First-principles data

Formula, Symmetry, Case, Functional, Remark, Result
cubic Y2O3, Ia-3, "Ge on Y's site, charge 0, spin 1/2, on the Y site with 6 O at a mean 2.28 Å, about C3 symmetry, nucleus: Ge with 3 O at 1.89 Å, part of the defect and with the most spin", hybrid DFT (HSE06), this charge is never the stable one, quadrupole coupling eQVzz/h of ⁷³Ge 5.38 MHz; field-gradient asymmetry η 0.00; net spin on the atom (in its Voronoi cell) 0.475 electrons; net s spin on the atom (in its PAW sphere) 0.265 electrons; net p spin on the atom (in its PAW sphere) 0.121 electrons; net d spin on the atom (in its PAW sphere) 0.003 electrons
"indium gallium oxide (amorphous, 1 In per 2 Ga)", -, "O atom (bonded to 3 Ga at 1.86 to 1.97 Å), quenched structure 6, no defects", LAK on r2SCAN geometries, such values missed their lab check; a learned potential made the glass, quadrupole coupling C_Q of ¹⁷O 5.08 MHz
diamond cubic Si, Fd-3m, "Se on Si's site next to interstitial F, charge 0, spin 1/2, about Cs symmetry, nucleus: Si with 4 Si at 2.36 Å, 4.46 Å from the atom with the most spin, mean of 6 alike", PBEsol on HSE06 geometries, probably depends on the cell's size; sensitive to the k-mesh; the isotropic part lacks core polarization, isotropic ²⁹Si hyperfine coupling a -21.4 MHz; axial ²⁹Si hyperfine coupling b (A∥ = a + 2b) -0.08 MHz
protolytic elimination of HF from SiH₃F + H₂ to form SiH₄ in the gas phase, -, -, transition-state theory with Eckart tunneling on ωB97M-V//ωB97X-D3(BJ), this method missed its lab check on rates, "log10 of the rate constant in cm³ molecule⁻¹ s⁻¹ (100 °C, high-pressure limit) -45.0; log10 of the rate constant in cm³ molecule⁻¹ s⁻¹ (200 °C, high-pressure limit) -37.9; log10 of the rate constant in cm³ molecule⁻¹ s⁻¹ (300 °C, high-pressure limit) -33.3; log10 of the rate constant in cm³ molecule⁻¹ s⁻¹ (400 °C, high-pressure limit) -30.0"
In segregated to the coincidence interface between Mo(110) and TiN(001), -, "one solute per 0.84 nm² of interface, lattice-matched at 12:10 surface cells with a 26.2° twist, mismatch strain of -1.9% and -4.1% taken up by TiN", DFT (r2SCAN), "this method missed its lab check; an idealized interface, with no sites tried inside the TiN; the fracture surfaces are metastable", Rice-Wang change in the work of separation per solute atom (negative if embrittling) (solute on the TiN fracture surface) 0.52 eV; change in the work of separation per area (solute on the TiN fracture surface) 0.10 J/m²
α-cristobalite SiO₂(101) with a single-silanol density of 4.9 nm⁻², -, "gain peak (mostly the rock of CH3 bonded to N) in the infrared difference spectrum (after less before, reacting groups only, field normal to the surface, 20 cm-1 line width) of the step Al-O-H* + Hf(NMe2)4 → Al-O-Hf(NMe2)3* + HNMe2 (earlier: AlMe3 monomer binds at O-H and loses Me as CH4, then H2O replaces the grafted group's Me with OH, releasing CH4 (twice)), 1.6 nm² surface cell", r2SCAN+rVV10, not checked against measurements; the product may have lower forms, "infrared intensity gained (per cell, as that of one line of the same height) 35 km/mol"
"slab model of the monoclinic Hf₀.₅Zr₀.₅O₂ (111) surface (P21/c, free-standing, 6 cation layers)", -, "Hf and Zr in alternate planes, bare, doped with 1 La for Hf and 1 interstitial H per 49 Å² cell, dopants in the outermost cation layer", r2SCAN+rVV10, not checked against measurements, mean effective coordination number of La 5.8; mean bond length of La 2.431 Å; mean Bader charge of La 2.18 e; shortest distance from La to H 3.14 Å; mean change in the bond vectors far from the dopants 0.01 Å
an O vacancy with 2 N in place of 2 O beside it near the interface of amorphous SiO2 on amorphous InGaZnO4, -, 2.2 Å into the amorphous InGaZnO4 from interface 1, HISS, one site in one model; a lower structure may be missing; not checked against measurements, passivation reaction energy (negative if exothermic) exchanging atoms with N2 molecules and O2 molecules (Fermi level at mid-gap of amorphous InGaZnO4) 9.44 eV
5-atom Fe nucleus on an Ir(111) substrate, -, "minimum-energy configuration found, non-reacted with the surface", RPBE, the same calculation in r2SCAN+rVV10 missed its lab check, binding energy per atom against isolated adatoms (positive if bound) 0.15 eV; energy to detach one atom as an isolated adatom 0.29 eV; energy per atom relative to the bulk metal 0.34 eV; binding energy per atom against free atoms (positive if bound) 3.93 eV; energy to split into adsorbed clusters of 3 and 2 atoms 0.53 eV
hexagonal La₂O₃, -, "scandium substitutional on lanthanum (Sc_La), total magnetic moment 1 μB for q = +1 and 0 μB for q = 0", HISS + one-dimensional multiphonon theory with HSE06 coupling, "the host also self-traps holes; such values missed their lab check badly, and real capture can be far faster", direct multiphonon capture cross-section at 300 K (hole capture at charge 0) 7.3e-15 cm²
HF-loaded (6.5 per nm²) AlN(10-10) with one NH₂ bound to each top Al and one H bound to each top N, -, "removal of one surface atom as NH3(g), 0.93 nm² supercell", r2SCAN+rVV10, not checked against measurements; an upper bound, "removal energy (at the easiest site found, with any ligands taken from the surface) 0.41 eV"
fluorinated monoclinic HfO₂(-111) surface at a F coverage of 18.3 nm⁻², -, "reaction HfCl* + 3 F* → Hf vacancy + HfF3Cl(g) at a top Hf atom (originally bonded to 6 F; already out on the surface, 6.3 Å from its lattice site), restructured surface, 1.31 nm² supercell", HSE06-D3(BJ)//r2SCAN+rVV10, "not checked against measurements; the surface has many rebuilt forms, and lower ones may exist; the surface is metastable, as it has a lower form", desorption energy of the etch product 2.46 eV